DFT results

Task: estimate the optB88-vdW result for rock-salt HfN (Fm-3m).
Answer: density of states N(E) averaged over approximately E_F ± 0.4 eV 0.297 states/eV per atom